LAK on r²SCAN geometries run on a-InGaZnO₄ obtained at a quenching rate of 3 K ps⁻¹, In atom (bonded to 6 O; 2.68 Å from the defect) at interstitial H (charge -1; as a hydroxyl; nearest metals Zn at 2.4 Å, Ga at 2.5 Å, In at 2.6 Å, In at 2.7 Å and Zn at 3.0 Å) (remark: such values missed their lab check, which had only other elements; a learned potential made the glass; it may ionize in a larger cell; metals trap two of the electrons, and in HSE06 such forms are almost never as stable as charge +1; includes a lasting rearrangement of the glass) finished: ¹¹⁵In quadrupolar coupling constant C_Q = 124 MHz